Simulation summary

When Sr2ZnTeO6 (space group C2/m) is calculated with DFT (r2SCAN), the formation enthalpy is -2.23 eV per atom.

When AcHICl (space group R3m) is calculated with r2SCAN+rVV10, the formation enthalpy is -1.86 eV per atom.

We ran DFT (r2SCAN) on a random alloy of MoIr0.233Rh0.767 (space group Pmma) and found that its formation enthalpy is -0.23 eV per atom.

We ran r2SCAN+rVV10 on a random solid solution of In0.378Al0.622Sb (space group F-43m) and found that its formation enthalpy is -0.22 eV per atom.

When NiPtF6 (space group R-3) is calculated with r2SCAN+U, the formation enthalpy is -1.86 eV per atom.

When a random solid solution of InP0.111Sb0.889 (space group F-43m) is calculated with r2SCAN+rVV10, the formation enthalpy is -0.20 eV per atom.

When a random alloy of Mo0.359W0.641S2 (space group R3m) is calculated with r2SCAN+rVV10, the formation enthalpy is -0.94 eV per atom.

When a random solid solution of Sc0.5V0.5N (space group Fm-3m) is calculated with DFT (r2SCAN), the formation enthalpy is -1.67 eV per atom.

When a random alloy of Pb0.233La0.767S (space group Fm-3m) is calculated with r2SCAN+rVV10, the formation enthalpy is -1.99 eV per atom.

When a random solid solution of ScRuMn (space group P6_3/mmc) is calculated with DFT (r2SCAN), the formation enthalpy is -0.34 eV per atom.

We ran DFT (r2SCAN) on Ti4TaC4 (space group I4/m) and found that its formation enthalpy is -0.90 eV per atom.

When a random solid solution of ZnSe0.636S0.364 (space group F-43m) is calculated with DFT (r2SCAN), the formation enthalpy is -0.89 eV per atom.

We ran DFT (r2SCAN) on a random solid solution of Gd0.5Er0.5PdSi (space group Pmmn) and found that its formation enthalpy is -1.03 eV per atom.

We ran DFT (r2SCAN) on a random solid solution of Cr2.25Ta0.75B4 (space group Immm) and found that its formation enthalpy is -0.45 eV per atom.

When BiInS2 (space group C2/m) is calculated with r2SCAN+rVV10, the formation enthalpy is -0.55 eV per atom.

When a random solid solution of Sc0.25Gd1.75O3 (space group Ia-3) is calculated with DFT (r2SCAN), the formation enthalpy is -3.72 eV per atom.

When a random alloy of Cd0.75Mn0.25Se (space group P63mc) is calculated with r2SCAN+rVV10, the formation enthalpy is -0.77 eV per atom.

When a random alloy of Cu2Zn0.75Mg0.25SiSe4 (space group Pmn21) is calculated with DFT (r2SCAN), the formation enthalpy is -0.53 eV per atom.

We ran DFT (r2SCAN) on distrontium rhodate (Sr2RhO4) (space group I4_1/acd) and found that its formation enthalpy is -2.22 eV per atom.

When a random solid solution of Y5Ge2Sn2 (space group Cmce) is calculated with DFT (r2SCAN) (remark: The cell didn't keep the structure that is given, since it was strained by 5%, so its values are those of a distorted form), the formation enthalpy is -0.93 eV per atom.

We ran DFT (r2SCAN) on a random solid solution of YScSi2O7 (space group C2/m) and found that its formation enthalpy is -3.46 eV per atom.

When calcium monoaluminate (CaAl2O4) (space group P6_3) is calculated with DFT (r2SCAN), the formation enthalpy is -3.31 eV per atom. Experimentally, CaAl2O4 (P21/c) has a formation enthalpy of -2327 kJ/mol (298 K).

When a random solid solution of Y1.25Ca0.75Ru2O7 (space group Fd-3m) is calculated with DFT (r2SCAN), the formation enthalpy is -2.30 eV per atom.

When Sc2GeS (space group R-3m) is calculated with DFT (r2SCAN), the formation enthalpy is -1.52 eV per atom.

We ran r2SCAN+rVV10 on a random solid solution of Pb0.25Mn0.75S (space group Fm-3m) and found that its formation enthalpy is -0.91 eV per atom.

We ran r2SCAN+U on Ti3V2O9 (space group C2/c) and found that its formation enthalpy is -3.01 eV per atom.

We ran DFT (r2SCAN) on K5Na3Mo4O16 (space group P1) and found that its formation enthalpy is -2.26 eV per atom.

When Ba2NiOsO6 (space group Fm-3m) is calculated with DFT (r2SCAN), the formation enthalpy is -2.06 eV per atom.

We ran r2SCAN+rVV10 on a random solid solution of CuGaTe0.208Se1.792 (space group I-42d) and found that its formation enthalpy is -0.53 eV per atom.

We ran DFT (r2SCAN) on CrFe2Rh (space group I4/mmm) and found that its formation enthalpy is -0.05 eV per atom.

When a random alloy of Ta1.25V3.75Ge3 (space group I4/mcm) is calculated with DFT (r2SCAN), the formation enthalpy is -0.39 eV per atom.

We ran DFT (r2SCAN) on a random alloy of ScNi1.5Pd0.5Sn (space group Fm-3m) and found that its formation enthalpy is -0.61 eV per atom.